Simulation summary

## rock-salt TbN(100)/cubic BaSnO3(110) heterointerface
r2SCAN+rVV10 with HSE06 band edges results
remark: 4f levels left out
valence offset (film less substrate): 2.62 eV
conduction offset (film less substrate): 0.766 eV

## trigonal SrZn2As2(0001)/monoclinic TaON(100) heterointerface
r2SCAN+rVV10 with HSE06 band edges results
valence offset (film less substrate): 2.85 eV
conduction offset (film less substrate): 0.862 eV

## P-3m1 ZrSe2(0001) on Pm-3m RbAu(110)
r2SCAN+rVV10 with HSE06 band edges results
valence offset (film less substrate): -1.39 eV
conduction offset (film less substrate): -0.720 eV

## F-43m InP(111)A on P-3m1 CaCd2P2(0001), fit 2
r2SCAN+rVV10 with HSE06 band edges results
valence offset (film less substrate): 0.0288 eV
conduction offset (film less substrate): -0.208 eV

## monoclinic HfSe3(001)/orthorhombic Sn2S3(101) heterointerface
r2SCAN+rVV10 with HSE06 band edges results
valence offset (film less substrate): -0.676 eV
conduction offset (film less substrate): -1.07 eV

## cubic AlAs(110)/double perovskite Ca3WO6(10-1) heterointerface
r2SCAN+rVV10 with HSE06 band edges results
valence offset (film less substrate): 3.16 eV
conduction offset (film less substrate): 0.521 eV

## cubic LaAlO3(110)/cubic Ag2O(110) heterointerface
r2SCAN+rVV10 with HSE06 band edges results
valence offset (film less substrate): -1.44 eV
conduction offset (film less substrate): 2.40 eV

## orthorhombic K2S3(110)/cubic GeTe(111) heterointerface
r2SCAN+rVV10 with HSE06 band edges results
valence offset (film less substrate): -1.00 eV
conduction offset (film less substrate): 1.08 eV

## Fm-3m GeTe(110) on I-42d SiO2(110), fit 2
r2SCAN+rVV10 with HSE06 band edges results
valence offset (film less substrate): 4.63 eV
conduction offset (film less substrate): -2.91 eV

## monoclinic Nb2O5(100)/monoclinic Ca3V2O8(100) heterointerface
r2SCAN+rVV10 with HSE06 band edges results
valence offset (film less substrate): -0.0962 eV
conduction offset (film less substrate): -0.992 eV

## P42/mnm MgF2(100) on Amm2 BaTiO3(100)
r2SCAN+rVV10 with HSE06 band edges results
valence offset (film less substrate): -3.44 eV
conduction offset (film less substrate): 2.68 eV

## orthorhombic Na2PtO2(011)/orthorhombic ZnSiN2(100) heterointerface
r2SCAN+rVV10 with HSE06 band edges results
valence offset (film less substrate): -0.205 eV
conduction offset (film less substrate): -1.90 eV